Simulation summary

| Formula | Space group | Case | Theory | Result |
|---|---|---|---|---|
| PuTa2Rh9 | P-3m1 | - | PBEsol+SOC | DOS within ~0.4 eV of E_F 1.110 states/eV per atom; max. atomic spin moment m_s 3.409 μ_B; maximum magnitude of the site-projected orbital moment 2.948 μ_B |
| purple plague (AuAl2) | Fm-3m | Si substituting for Al, 1 in 16 | rSCAN | DOS within ~0.4 eV of E_F 0.266 states/eV per atom |
| Si6C5Ge | Pm | phosphorus substituting for carbon (P_C) (site 5 of 5), 20% P doping | HSE06 hybrid DFT | DOS within ~0.4 eV of E_F 0.110 states/eV per atom |
| TaRe3S4Te4 | R3m | - | DFT-LDA | DOS within ~0.4 eV of E_F 0.420 states/eV per atom |